r²SCAN+rVV10 run on BCl3 adsorbed on amorphous Al2O3 with 7.2 OH per nm², coverage 0.90 per nm², intact (remark: one small patch, and a learned potential made the glass; the surface is metastable, as it has a lower form; a bond of the surface opens) finished: deformation energy of the substrate = 0.46 eV, deformation energy of the adsorbate = 1.47 eV, interaction term of the adsorption energy, with adsorbate and surface in their deformed geometries = -3.80 eV, nonlocal vdW term of the adsorption energy = -0.35 eV, zero-point vibrational energy difference upon adsorption = 0.03 eV, maximum adsorbate vibrational wavenumber (harmonic approximation) = 893 1/cm
r²SCAN+rVV10 run on NH2 adsorbed on Si(100)-(2×1), with one Cl on each dimer atom, coverage 0.85 per nm², intact (remark: at best metastable, as a reacted form is lower in r2SCAN+rVV10; a bond of the surface opens) finished: deformation energy of the substrate = 2.62 eV, deformation energy of the adsorbate = 0.02 eV, interaction term of the adsorption energy, with adsorbate and surface in their deformed geometries = -4.38 eV, nonlocal vdW term of the adsorption energy = -0.18 eV, zero-point vibrational energy difference upon adsorption = 0.20 eV, maximum adsorbate vibrational wavenumber (harmonic approximation) = 3546 1/cm
r²SCAN+rVV10 run on pyridine adsorbed on chlorinated monoclinic HfO2(-111), with 2.3 terminal Cl and 6.9 bridging Cl per nm², molecularly adsorbed at 0.76 per nm² finished: deformation energy of the substrate = 0.05 eV, deformation energy of the adsorbate = 0.01 eV, interaction term of the adsorption energy, with adsorbate and surface in their deformed geometries = -0.53 eV, nonlocal vdW term of the adsorption energy = -0.27 eV
r²SCAN+rVV10 run on W(CO)6 adsorbed on α-cristobalite SiO2(101) with 4.9 single silanols per nm², coverage 0.61 per nm², intact finished: deformation energy of the substrate = 0.02 eV, deformation energy of the adsorbate = 0.01 eV, interaction term of the adsorption energy, with adsorbate and surface in their deformed geometries = -0.60 eV, nonlocal vdW term of the adsorption energy = -0.37 eV
r²SCAN+rVV10 run on MoCl5 adsorbed on TiN(111), with a full layer of O in the places of the next N, and H on one O in three, coverage 1.08 per nm², intact (remark: an idealized termination; a bond of the surface opens) finished: deformation energy of the substrate = 2.84 eV, deformation energy of the adsorbate = 1.68 eV, interaction term of the adsorption energy, with adsorbate and surface in their deformed geometries = -6.79 eV, nonlocal vdW term of the adsorption energy = -0.39 eV, zero-point vibrational energy difference upon adsorption = 0.01 eV, maximum adsorbate vibrational wavenumber (harmonic approximation) = 409 1/cm